Simulation summary

- amorphous In-Ga mixed oxide with a molar In-to-Ga ratio of 1:2, Ga atom (bonded to 6 O; to 5 O without the defect; 3.04 Å from the defect) at an O vacancy (charge +2; the missing O was bonded to 1 In and 2 Ga; nearest metals Ga at 1.7 Å, Ga at 2.0 Å, In at 2.5 Å, Ga at 3.0 Å and Ga at 3.0 Å): r2SCAN meta-GGA (remark: such values missed their lab check; a learned potential made the glass) ⁷¹Ga C_Q 21.9 MHz, asymmetry ηQ of the quadrupole coupling tensor 0.44